Computed values

- amorphous InGaZnO4 generated with a cooling rate of 3 K/ps, O atom (neighbours Ga at 1.90 Å (which has 4 O), Ga at 1.91 Å (4 O), In at 2.31 Å (7 O), In at 2.63 Å (5 O); 2.82 Å from the defect) at an O vacancy holding two H (charge 0; as two H on metals; the missing O was bonded to 2 In and 2 Zn; nearest metals In at 2.0 Å, Zn at 2.0 Å, Zn at 2.2 Å, In at 2.7 Å and Ga at 3.3 Å): HSE06 ΔSCF on r²SCAN geometries (remark: not checked against measurements; a learned potential made the glass) O 1s XPS binding energy shift vs. the mean over O atoms in the defect-free film 0.26 eV
- Ru(0001) (clean), band of the C-H stretch of CH3 bonded to three Ru (one mode per cell) at the reacting site after the step AlMe2(OiPr) → AlMe(OiPr)* + Me*, in-plane cell area of 1.0 nm²: r²SCAN+rVV10 (remark: not checked against measurements; the product may have lower forms) out-of-plane IR intensity per cell 0.0 km/mol